r2SCAN-D4/SMD//B3LYP-D4 gives the splitting of the silicon model compound SiH2F-SiH3 at the Si-Si bond by the F⁻ anion in water (3 additional explicit water molecules, 1 M etchant, associative mechanism) (remark: this method missed its lab check) a Gibbs energy of the product complex relative to the separated reactants (25 °C) of -99.3 kJ/mol.
r2SCAN-D4/SMD//B3LYP-D4 predicts that the aqueous cleavage of the Si-N bond of Si(NH2)2(OH)-NHSiH3 (a cluster model of silicon nitride) by HF2⁻ with NH4⁺ (3 further explicit waters, etchant at 1 mol/L, its parts already together, associative path) (remark: this method missed its lab check) has a Gibbs energy of the product complex relative to the separated reactants (25 °C) of -60.7 kJ/mol.
r2SCAN-D4/SMD//B3LYP-D4 predicts that the aqueous cleavage of the Si-Ge bond of SiH2(OH)-Ge(GeH3)3 (a cluster model of SiGe) by OH⁻ (3 further explicit waters, etchant at 1 mol/L, associative path) (remark: this method missed its lab check) has a Gibbs energy of the product complex relative to the separated reactants (25 °C) of -76.5 kJ/mol.
ωB97M-V/C-PCM//B3LYP-D4 gives the breaking of the In-O bond in [In(OH)3-OSi(OH)3]⁻ (a model cluster for indium silicate) by HCl in aqueous solution (3 additional explicit water molecules, 1 M preassociated etchant, incoming ligand binds to the metal first) (remark: this method missed its lab check; includes the metal's uptake of water; the metal may hold too few waters; forms with a further bridge, which can be much lower, were left out) a Gibbs energy of the product complex relative to the separated reactants (25 °C) of -78.2 kJ/mol.
r2SCAN-D4/SMD//B3LYP-D4 gives the aqueous cleavage of the Si-P bond of SiH2(OH)-PH2 (a cluster model of phosphorus-doped silicon) by F⁻ (3 further explicit waters, etchant at 1 mol/L, associative path) (remark: this method missed its lab check) a Gibbs energy of the product complex relative to the separated reactants (25 °C) of -42.1 kJ/mol.
ωB97M-V/SMD//B3LYP-D4 predicts that the aqueous-phase HF attack that cleaves the Al–O bond of the Al-silicate model cluster Al(OH)2(H2O)-OSi(OH)3 (3 added explicit waters, c(etchant) = 1 mol/L, via initial addition of the new group to the metal) (remark: this method missed its lab check; includes the metal's uptake of water; the metal may hold too few waters; forms with a further bridge, which can be much lower, were left out) has a Gibbs energy of the product complex relative to the separated reactants (25 °C) of -25.1 kJ/mol.
PBE0-D3(BJ)/SMD//B3LYP-D4 predicts that aqueous-phase acidic hydrolysis of the silicon–nitrogen bond by H3O⁺ in silicon nitride modeled as the Si(NHSiH3)2(NH2)-NH2 cluster (3 additional explicit water molecules, 1 M etchant, associative mechanism) (remark: this method missed its lab check) has a Gibbs energy of the product complex relative to the separated reactants (25 °C) of -90.9 kJ/mol.
PBE0-D3(BJ)/SMD//B3LYP-D4 predicts that Si–O scission by 2 HF(aq) in the Si(OH)2F-OSiH3 cluster representing SiO2 (explicit solvation by 3 extra waters, 1 molar etchant in preassociated form, associative channel) (remark: this method missed its lab check) has a Gibbs energy of the product complex relative to the separated reactants (25 °C) of 7.3 kJ/mol.